Simulation summary

According to r2SCAN, Cs2La2ZnCdSe6 (Amm2) has an average electron effective mass of 0.32 m0.

According to HSE06, WAl5 (R32) (+2.4% axial strain in the [1-100] direction) has a V/N of 15 Å^3/atom.